Computed values

| Crystal | Method | Remark | Segregation energy referenced to the solute's lowest-energy site in bulk Cu (negative values favor segregation) [eV] |
|---|---|---|---|
| S diffusion along the Σ27 (115)[1-10] symmetric tilt grain boundary in fcc Cu | r²SCAN | this method missed its lab check | -0.34 |